DFT results

| Formula | Symmetry | Method | Average volume per atom [A^3/atom] |
|---|---|---|---|
| GaS15Se3TaW8 | #164 | r2SCAN | 21.6 |
| Ba2BiNbO6 | #36 | LAK | 20.0 |